compound & space group & theory & strain at the best match to 4H-SiC(0001) that keeps its symmetry [%] & smallest cell that fits 4H-SiC(0001) within 2% [Å²] & strain at the best simple match to 4H-SiC(0001) that keeps its symmetry [%] & strain at the best simple match to 4H-SiC(0001) [%] \\
\hline
double perovskite Ba2ScTaO6 & Fm-3m & r²SCAN & 5.7 & 205 & 5.7 & 5.7 \\
ordered Hf$_{0.75}$Ti$_{0.25}$N & R-3m & r²SCAN & 2.6 & 107 & 2.6 & 2.6 \\
ordered LiTa$_{0.25}$Nb$_{0.75}$O$_{3}$ & R3 & r²SCAN & 3.8 & 156 & 3.8 & 3.8 \\
Ti$_{3}$O & P312 & r²SCAN & 3.9 & 156 & 3.9 & 3.9 \\